Computed values

At the r2SCAN level, the (112) surface of ZrNiP2 (space group P4/nmm) (ending in P over Zr) shows a surface energy of 1.4 J/m².

According to r2SCAN, AgLaOS (1 0 1) (space group P4/nmm) (La-terminated, with AgO beneath) has a surface energy of 0.9 J/m².

According to r2SCAN, the (11-20) surface of Ba2MnIr3O12 (space group R-3m) (ending in half a plane of O over half a plane of Ir, half a plane of O and Ba2MnIrO4) has a surface energy of 1.2 J/m².

At the r2SCAN level, AuTbGe (10$\bar{1}$0) (space group P6$_{3}$mc) (AuGe-terminated, with 2 Tb beneath) shows a surface energy of 1.5 J/m².

According to r2SCAN, In$_{3}$ZnLa$_{4}$ (1 1 0) (space group P4/mmm) (In3ZnLa4-terminated, with In3ZnLa4 beneath) has a surface energy of 0.8 J/m².

According to r2SCAN, NiNbB$_{2}$ (1 0 1) (space group Pnma) (terminated by 2 Ni, with 2 B beneath) has a surface energy of 3.1 J/m².

At the r²SCAN+rVV10 level, C$_{4}$H$_{8}$Cl$_{2}$NpO$_{3}$ (1 1 0) (space group C2/c) (terminated by H (out of HC), with H, C, a half-occupied layer of H, a half-occupied layer of C, a half-occupied layer of H, C, O, C (out of HC) and O beneath) shows a surface energy of 0.1 J/m².

According to r²SCAN+rVV10, K$_{3}$AsS$_{4}$ (0 1 1) (space group Pnma) (S-terminated, with KS beneath) has a surface energy of 0.3 J/m².

At the r2SCAN level, CoNbB$_{2}$ (0 0 1) (space group Pnma) (B-terminated, with Nb beneath) shows a surface energy of 2.7 J/m².

According to r2SCAN, CdCN$_{2}$ (11$\bar{2}$0) (space group R$\bar{3}$m) (CdCN$_{2}$-terminated, with CdCN$_{2}$ beneath) has a surface energy of 0.6 J/m².

At the r2SCAN level, the (001) surface of YTa6C3S6 (space group C2/m) (ending in half a plane of Y over 3 S) shows a surface energy of 1.0 J/m².

According to r2SCAN, SnIn$_{6}$Mg$_{5}$ (0 0 1) (space group Immm) (MgIn$_{2}$-terminated, with Mg beneath) has a surface energy of 0.6 J/m².

According to r2SCAN, CaFe2O4-type Ga$_{2}$CaO$_{4}$ (1 0 0) (Ca-terminated, with O beneath) has a surface energy of 1.5 J/m².

At the r2SCAN level, B2 PdCa (1 1 1) (terminated by a half-occupied layer of Pd, with Ca beneath) shows a surface energy of 0.9 J/m².

At the r2SCAN level, Ca$_{2}$Sr$_{2}$P$_{2}$O (1 0 3) (space group I4/mmm) (terminated by a half-occupied layer of Sr$_{2}$Ca, with P beneath) shows a surface energy of 1.0 J/m².

According to r2SCAN, UNd$_{3}$O$_{6}$Cl$_{3}$ (11$\bar{2}$0) (space group P6$_{3}$/m) (Cl-terminated, with Cl, a half-occupied layer of Nd, 2 O and Nd beneath) has a surface energy of 0.6 J/m².